Formula & Symmetry & Functional & Formation energy [eV atom⁻¹] & expt. \\
\hline
BaMg4Si3 & P4/mmm & r2SCAN & -0.34 & - \\
ScIn & P4/mmm & LDA & -0.54 & - \\
CuTh2Te6 & P21/m & r2SCAN+rVV10 & -1.01 & - \\
Cs2PdBr4Cl2 & I4/mmm & r2SCAN+rVV10 & -1.30 & - \\
RbF (rubidium fluoride) & P63/mmc & r2SCAN & -2.85 & RbF (B1, Fm-3m): formation enthalpy = -557.7 kJ/mol, or -2.89 eV/atom (298.15 K) \\
Sr2BeWN4 & I-4 & r2SCAN & -1.02 & - \\
CuS2 & Pnnm & r2SCAN+rVV10 & -0.21 & - \\
LuMg2Zn4 & I4/mmm & PBE & -0.19 & - \\
LaPdSb2 & P4/nmm & r2SCAN+rVV10 & -0.99 & - \\
SrSnSiS4 & Ama2 & r2SCAN+rVV10 & -1.22 & - \\
CsAu3Te2 & P-3m1 & r2SCAN & -0.45 & - \\
Na2CoNiGe2 & P-4m2 & r2SCAN & -0.18 & - \\
RbCu4Se3 & Cmcm & r2SCAN+rVV10 & -0.43 & - \\
SrSiH6 & R-3m & r2SCAN+rVV10 & -0.29 & - \\
ZrSiS (zirconium silicon sulfide) & P4/nmm & r2SCAN & -1.36 & - \\
Na2SrCdSb2 & Pmc21 & r2SCAN & -0.78 & - \\
Li2Si3B2O10 & P3121 & PBE0 & -2.69 & - \\
LiTbMnN2 & P3m1 & r2SCAN & -1.06 & - \\
Al4CO3S & Cmc21 & r2SCAN & -1.95 & - \\
Ca3IrPt2Cd3 & P-62m & r2SCAN & -0.63 & - \\
Ti5AlC3H & R3m & r2SCAN & -0.81 & - \\
Ti2W5Co & P4/mmm & r2SCAN & -0.12 & - \\
Na3O & P-3m1 & r2SCAN+rVV10 & -0.94 & - \\
V2FeBe3 & P63/mmc & r2SCAN & -0.15 & - \\